## CePuCl6 (P-6)
r2SCAN+U shifted to the HSE06 gap results
ordinary index no at 589 nm (E ⊥ c): 1.85
refractive index along the c axis at 589 nm: 1.91

## Hf3O3N2 (Cm)
r2SCAN shifted to the HSE06 gap results
RI at 589 nm (vibration direction 6° from a): 2.17
refractive index at 589 nm for light polarized nearly perpendicular to the ab plane: 2.24
refractive index for 589 nm light polarised parallel to the b-axis: 2.34

## C14H8Cu2N14 (P21/c)
r2SCAN+rVV10 shifted to the HSE06 gap results
refractive index for 589 nm light polarised parallel to the b-axis: 1.67
refractive index nearly perpendicular to (100) at a wavelength of 589 nm: 1.73
refractive index n for 589 nm light polarised at 5° to the c axis: 1.86

## Fr2CuCr4O14·2H2O (P-1)
r2SCAN+U shifted to the HSE06 gap results
RI at 589 nm (vibration direction 34° from a): 1.85
refractive index n at 35° from [010] (λ = 589 nm): 1.92
refractive index n for 589 nm light polarised at 36° to the c axis: 1.95